First-principles data

At the PBEsol+SOC level, LaMnP₂ (R3̄m, rhombohedral) shows a magnetic moment of 0.64 μB/atom.
At the DFT (LDA) level, CuMnO₂ (P1̄, triclinic) (-1% biaxial strain in the (001) plane) shows a magnetic moment of 0.00 μB/atom.
According to DFT (LDA), USbBi (P4/nmm, tetragonal) (+3.6% biaxial strain in the (001) plane) has a magnetic moment of 0.00 μB/atom.
According to PBEsol+SOC, LaNiO6Br (P312) (spins parallel) has a magnetic moment of 0.22 μB/atom.
At the DFT-r2SCAN level, V₃Mn₄Si (Pmmm, orthorhombic) (remark: doubtful) shows a magnetic moment of 0.62 μB/atom.
According to SCAN+rVV10, MnCu3 (Pm-3m) (remark: not the ground state) has a magnetic moment of 1.06 μB/atom.
According to DFT-HSE06, Hf₂ZrVN₄ (Pmmm, orthorhombic) has a magnetic moment of 0.26 μB/atom.
According to DFT-r2SCAN, Fe₅Ir (Cmmm, orthorhombic) (at 7.5 GPa) has a magnetic moment of 2.40 μB/atom.
At the DFT-HSE06 level, Co2PtPd (P4/mmm) (+0.5% uniaxial strain along [001]) shows a magnetic moment of 1.23 μB/atom.
According to DFT-PBEsol, TaOsAgO₆ (P312, trigonal) (+2% biaxial strain in the (0001) plane) has a magnetic moment of 0.19 μB/atom.
According to DFT-r2SCAN, MnFe2Pt2Pd (P4/mmm) (on the lattice of MnFe2Pt2Ni) has a magnetic moment of 1.90 μB/atom.
At the DFT-r2SCAN level, dinickel orthosilicate spinel (-1.5% uniaxial strain along [111], other dimensions held) shows a magnetic moment of 0.57 μB/atom.
At the DFT-PBEsol level, Pt₂PdFe₉ (P4/mmm, tetragonal) shows a magnetic moment of 2.07 μB/atom.
At the r2SCAN+rVV10 level, Sn₂VSe₅Te (P3m1, trigonal) shows a magnetic moment of 0.12 μB/atom.
According to DFT-r2SCAN, Zr₃Cr₂C₂N₃ (I4mm, tetragonal) has a magnetic moment of 0.57 μB/atom.
According to DFT-PBEsol, VMoCl₆ (R3̄, rhombohedral) has a magnetic moment of 0.62 μB/atom.
At the DFT-PBEsol level, Pt₄Ni₃ (R3, rhombohedral) (spins ferromagnetic) shows a magnetic moment of 0.46 μB/atom.
At the optPBE-vdW level, Fe₃Zn (Immm, orthorhombic) shows a magnetic moment of 1.70 μB/atom.
At the DFT (LDA) level, Ba₃Ni₂O₆ (I4/mmm, tetragonal) shows a magnetic moment of 0.09 μB/atom.
According to DFT-r2SCAN, Gd₂AgPtAl₈Ge₄ (C2/m, monoclinic) has a magnetic moment of 0.89 μB/atom.
At the DFT-r2SCAN level, WCoNi₂Ge₂ (P4mm, tetragonal) (on the lattice of WPdNi2Ge2) shows a magnetic moment of 0.47 μB/atom.
According to DFT-PBEsol, Ba₂LaRuO₆ (R3̄, rhombohedral) (+1.6% uniaxial strain along [1-100]) has a magnetic moment of 0.30 μB/atom.
At the r2SCAN+rVV10 level, Hf₂Co₇ (C2/m, monoclinic) shows a magnetic moment of 1.11 μB/atom.
According to DFT-HSE06, La₂FeCdO₆ (R3̄, rhombohedral) (remark: doubtful: the run may have ended in a false, metastable or unconverged electronic or spin state) has a magnetic moment of 0.20 μB/atom.